Computed values

| crystal | space group | functional | cell volume per atom [Å³ per atom] |
|---|---|---|---|
| HfSnSe$_{4}$ | I4$_{1}$/a, No. 88 | PET-OMat-S (machine-learned potential) | 25.0 |